Computed values

| formula | case | method | remark | result |
|---|---|---|---|---|
| amorphous 2:1:3 indium-gallium-zinc oxide | In atom (bonded to 5 O; to 6 O without the defect; 2.55 Å from the defect) at an O vacancy holding one H (charge +1; as H on metal; the missing O was bonded to 3 In and 1 Zn; nearest metals In at 2.0 Å, Zn at 2.3 Å, In at 2.4 Å, In at 2.5 Å and Zn at 2.8 Å) | HSE06 on r2SCAN geometries | such values missed their lab check, which had only other elements; a learned potential made the glass | quadrupole coupling C_Q of ¹¹⁵In 262 MHz |
| amorphous In-Zn oxide (In:Zn = 2:1) | In atom (bonded to 4 O at 2.06 to 2.15 Å), defect-free, quenched sample 4 | r2SCAN with semicore states | such values missed their lab check, which had only other elements; a learned potential made the glass | quadrupole coupling C_Q of ¹¹⁵In 210 MHz |
| amorphous In-Ga mixed oxide with a molar In-to-Ga ratio of 1:2 | In atom (with a share of the trapped electrons; neighbours O at 2.08, 2.12 and 2.17 Å; nearest metal Ga at 2.51 Å; 5.37 Å from the defect) at an O vacancy holding one H (charge -1; as H on metal; the missing O was bonded to 3 Ga; nearest metals Ga at 1.6 Å, Ga at 2.1 Å, Ga at 2.9 Å, In at 3.1 Å and In at 3.4 Å) | HSE06 on r2SCAN geometries | such values missed their lab check, which had only other elements; a learned potential made the glass; metals trap two of the electrons, and in HSE06 such forms are almost never as stable as charge +1; includes a lasting rearrangement of the glass | quadrupole coupling C_Q of ¹¹⁵In -434 MHz; field-gradient asymmetry η 0.61 |
| amorphous In-Zn mixed oxide with a molar In-to-Zn ratio of 5:1 | In atom (bonded to 6 O; 3.86 Å from the defect) at an O vacancy (charge +2; the missing O was bonded to 3 In; nearest metals In at 2.2 Å, In at 2.4 Å, In at 2.7 Å, Zn at 2.9 Å and In at 3.4 Å) | r2SCAN | such values missed their lab check, which had only other elements; a learned potential made the glass | quadrupole coupling C_Q of ¹¹⁵In 195 MHz; field-gradient asymmetry η 0.75 |
| amorphous In-Ga mixed oxide with a molar In-to-Ga ratio of 3:1 | In atom (bonded to 5 O; 3.40 Å from the defect) at an O vacancy holding two H (charge +2; as one H on metal and a hydroxyl; the missing O was bonded to 3 In and 1 Ga; nearest metals In at 2.1 Å, Ga at 2.2 Å, In at 2.2 Å, In at 2.5 Å and In at 3.4 Å) | HSE06 on r2SCAN geometries | such values missed their lab check, which had only other elements; a learned potential made the glass | quadrupole coupling C_Q of ¹¹⁵In 299 MHz |
| amorphous 3:2:1 indium-gallium-zinc oxide | In atom (with a share of the trapped electrons; neighbours O at 2.16, 2.17, 2.21, 2.22 and 2.28 Å; nearest metal In at 2.92 Å; 4.47 Å from the defect) at interstitial H (charge -1; as a hydroxyl; nearest metals Ga at 2.3 Å, Ga at 2.5 Å, In at 2.6 Å, In at 3.1 Å and In at 3.2 Å) | r2SCAN | such values missed their lab check, which had only other elements; a learned potential made the glass; metals trap two of the electrons, and in HSE06 such forms are almost never as stable as charge +1; includes a lasting rearrangement of the glass | quadrupole coupling C_Q of ¹¹⁵In -95 MHz; field-gradient asymmetry η 0.69 |
| amorphous In-Ga-Zn oxide (In:Ga:Zn = 5:1:6) | In atom (neighbours O at 2.04, 2.14, 2.15 and 2.23 Å; H at 1.81 Å; nearest metal Zn at 3.10 Å; 1.81 Å from the defect) at an O vacancy holding one H (charge -1; as H on metal; the missing O was bonded to 3 In and 1 Ga; nearest metals In at 2.2 Å, In at 2.6 Å, Ga at 2.7 Å, In at 2.8 Å and In at 3.3 Å) | HSE06 on r2SCAN geometries | such values missed their lab check, which had only other elements; a learned potential made the glass; it may ionize in a larger cell; metals trap two of the electrons, and in HSE06 such forms are almost never as stable as charge +1 | quadrupole coupling C_Q of ¹¹⁵In 323 MHz; field-gradient asymmetry η 0.71 |
| amorphous In-Zn oxide (In:Zn = 1:1) | In atom (bonded to 5 O; 2.69 Å from the defect) at interstitial H (charge +1; as a hydroxyl; nearest metals In at 2.6 Å, In at 2.7 Å, In at 2.8 Å, Zn at 3.0 Å and In at 3.1 Å) | LAK on r2SCAN geometries | such values missed their lab check, which had only other elements; a learned potential made the glass | quadrupole coupling C_Q of ¹¹⁵In -211 MHz |